Q: What does DFT (r2SCAN) give for YNb4TcRu4 (space group R-3m)?
A: The ρ$_{calc}$ is 9.68 g cm⁻³, the energy above the convex hull of competing phases is 60 meV per atom, the E$_{coh}$ per atom is 6.41 eV/atom and the DOS(E$_{F}$) is 0.71 per eV per atom.

Q: What does DFT (r2SCAN) give for ZnOHF (space group Cc)?
A: The ρ$_{calc}$ is 3.25 g cm⁻³.

Task: estimate the DFT (r2SCAN) result for rubidium molybdenum nitride (Rb$_{3}$MoN$_{3}$) (space group Cmcm).
Answer: ρ$_{calc}$ 3.60 g cm⁻³ and E$_{coh}$ per atom 3.22 eV/atom

Task: estimate the vdW-DF3-opt2 result for HgAsO$_{3}$ (space group P-31m).
Answer: ρ$_{calc}$ 6.70 g cm⁻³

Task: estimate the DFT (PBEsol) result for the Sr-Au compound Sr$_{2}$Au$_{9}$ (space group Pmmm).
Answer: ρ$_{calc}$ 13.64 g cm⁻³ and DOS(E$_{F}$) 0.28 per eV per atom

Q: What does DFT (r2SCAN) give for the Ba-Au-Sn compound BaAu$_{2}$Sn$_{2}$ (space group P4/nmm)?
A: The ρ$_{calc}$ is 9.70 g cm⁻³, the energy above the convex hull of competing phases is -37 meV per atom, the E$_{coh}$ per atom is 3.72 eV/atom and the DOS(E$_{F}$) is 0.43 per eV per atom.

Task: estimate the r²SCAN+rVV10 result for As$_{2}$Te$_{2}$IBr (space group P3m1).
Answer: ρ$_{calc}$ 5.59 g cm⁻³, energy above the convex hull of competing phases 4 meV per atom and E$_{coh}$ per atom 2.53 eV/atom

Q: What does DFT (r2SCAN) give for K2Be3SiAs4 (space group C222)?
A: The ρ$_{calc}$ is 3.52 g cm⁻³, the energy above the convex hull of competing phases is 2 meV per atom and the E$_{coh}$ per atom is 3.38 eV/atom.

Task: estimate the DFT (r2SCAN) result for copper sulfide (Cu$_{3}$S$_{4}$) (space group P-3m1).
Answer: ρ$_{calc}$ 4.44 g cm⁻³, E$_{coh}$ per atom 3.55 eV/atom and DOS(E$_{F}$) 0.549 per eV per atom

Experimentally, ZnI2 (I41/acd) has a density of 4.736 g/cm³ (298 K) and a cohesive energy of 1.91 eV per atom (heats of formation).
Task: estimate the r²SCAN+rVV10 result for zinc iodide (ZnI$_{2}$) (space group P-4m2).
Answer: ρ$_{calc}$ 4.92 g cm⁻³, energy above the convex hull of competing phases 5 meV per atom and E$_{coh}$ per atom 2.20 eV/atom

Task: estimate the r²SCAN+rVV10 result for nickel aluminum silicide (NiAlSi$_{2}$) (space group P3m1).
Answer: ρ$_{calc}$ 3.85 g cm⁻³, energy above the convex hull of competing phases 17 meV per atom, E$_{coh}$ per atom 4.95 eV/atom and DOS(E$_{F}$) 0.26 per eV per atom

Task: estimate the DFT (r2SCAN) result for NaLiZnSe2 (space group Amm2).
Answer: ρ$_{calc}$ 3.86 g cm⁻³, energy above the convex hull of competing phases 24 meV per atom and E$_{coh}$ per atom 2.98 eV/atom

Task: estimate the DFT (r2SCAN) result for the Li-Bi compound Li$_{5}$Bi$_{6}$ (space group Immm).
Answer: ρ$_{calc}$ 7.68 g cm⁻³, energy above the convex hull of competing phases 42 meV per atom, E$_{coh}$ per atom 2.30 eV/atom and DOS(E$_{F}$) 0.38 per eV per atom

Q: What does DFT (PBEsol) give for the Ru-Be compound RuBe (space group Pm-3m)?
A: The ρ$_{calc}$ is 8.71 g cm⁻³ and the DOS(E$_{F}$) is 0.91 per eV per atom.

Task: estimate the r²SCAN+rVV10 result for Y$_{2}$GeN$_{2}$ (space group P4/nmm).
Answer: ρ$_{calc}$ 6.20 g cm⁻³, energy above the convex hull of competing phases 223 meV per atom, E$_{coh}$ per atom 5.87 eV/atom and DOS(E$_{F}$) 0.21 per eV per atom

Q: What does r²SCAN+rVV10 give for sodium bismuth telluride (NaBiTe$_{2}$) (space group R-3m)?
A: The ρ$_{calc}$ is 6.26 g cm⁻³ and the energy above the convex hull of competing phases is -63 meV per atom.

Task: estimate the DFT (r2SCAN) result for CaS$_{2}$C$_{2}$N$_{2}$ (space group Immm).
Answer: ρ$_{calc}$ 1.95 g cm⁻³ and E$_{coh}$ per atom 5.15 eV/atom

Task: estimate the r²SCAN+D4 result for AgH$_{3}$F$_{4}$ (space group C2/m).
Answer: ρ$_{calc}$ 3.17 g cm⁻³

Q: What does r²SCAN+rVV10 give for CsTaB2O6 (space group Pmn21)?
A: The ρ$_{calc}$ is 4.98 g cm⁻³, the energy above the convex hull of competing phases is -9 meV per atom and the E$_{coh}$ per atom is 6.70 eV/atom.

Q: What does r²SCAN+rVV10 give for the Pr-Rh-Sn compound PrRhSn (space group P-62m)?
A: The ρ$_{calc}$ is 9.01 g cm⁻³, the energy above the convex hull of competing phases is -68 meV per atom and the DOS(E$_{F}$) is 0.77 per eV per atom.

Task: estimate the r²SCAN+rVV10 result for barium silver fluoride (Ba$_{2}$AgF$_{7}$) (space group P-1).
Answer: ρ$_{calc}$ 5.39 g cm⁻³, energy above the convex hull of competing phases 42 meV per atom and E$_{coh}$ per atom 4.39 eV/atom

Task: estimate the r²SCAN+rVV10 result for Zr$_{2}$NCl$_{2}$ (space group R-3m).
Answer: ρ$_{calc}$ 4.97 g cm⁻³, E$_{coh}$ per atom 5.91 eV/atom and DOS(E$_{F}$) 0.223 per eV per atom

Q: What does r²SCAN+rVV10 give for calcium niobium vanadium oxide (CaNbVO$_{6}$) (space group Cm)?
A: The ρ$_{calc}$ is 4.04 g cm⁻³, the energy above the convex hull of competing phases is 27 meV per atom and the E$_{coh}$ per atom is 6.43 eV/atom.

As measured, CsNH2 (tetragonal, P4/nmm) has a density of 3.7 g/cm³ (298 K).
Q: What does r²SCAN+D3 give for CsNH2 (space group P21/m)?
A: The ρ$_{calc}$ is 3.58 g cm⁻³ and the energy above the convex hull of competing phases is -76 meV per atom.